First-principles data

1. As₂Ba₂CuO₈ (C2/m): r2SCAN+U net magnetization 0.0 μB per atom
2. Hf₄N₈Zr₃ (C2/m): DFT-r2SCAN elastic modulus c11 509 GPa, elastic modulus c12 110 GPa, elastic modulus c13 111 GPa, elastic modulus c22 507 GPa, elastic modulus c23 111 GPa, elastic modulus c33 506 GPa
3. johachidolite (AlB₃CaO₇): r2SCAN + SOC valence-band spin splitting 0.00 meV, valence-band spin-splitting strength αv 0.00 eV Å, conduction band spin-splitting energy 0.00 meV, spin-splitting coefficient αCB 0.00 eV Å
4. BaHg₂Tl₂ (P4₂/mnm): DFT-r2SCAN Ba 5d partial density of states at the Fermi level per eV per Ba atom 0.61, Hg 5d partial density of states at the Fermi level per eV per Hg atom 0.011, Tl 6s partial density of states at the Fermi level per eV per Tl atom 0.052, Tl 6p partial density of states at the Fermi level per eV per Tl atom 0.41
5. thallium hexafluorosilicate (Tl₂SiF₆) (Fm3̄m): DFT-r2SCAN density-of-states mass of conduction electrons 1.3 mₑ, effective density of states for electrons at T = 300 K 3.7e+19 per cm³, energy of the next conduction band above the lowest one 0.97 eV, effective mass (holes) 1.4 mₑ, effective hole mass for density of states calculations 4.2 mₑ, valence-band effective DOS at 300 K 2.2e+20 per cm³
6. bismuth arsenate (BiAsO₄) (I4₁/amd): r2SCAN shifted to the HSE06 gap ordinary refractive index at 589 nm 2.07, RI at 589 nm (along c) 2.16 [measured: BiAsO4 (tetrarooseveltite, scheelite type, I41/a): refractive index = 2.2 (at 589 nm, mean index); BiAsO4 (β, I41/a): refractive index = 2.2 (at 589 nm, only one index listed)]
7. Li2PtPoO6 (Pnn2): DFT-r2SCAN electric field gradient Vzz at Po 10.4 ×10²¹ V/m², EFG asymmetry parameter η at the Po site 0.71
8. Ca₃Sb₄ (Fdd2): r2SCAN+rVV10 electronic density of states N(EF) with SO coupling 0.25 per eV per atom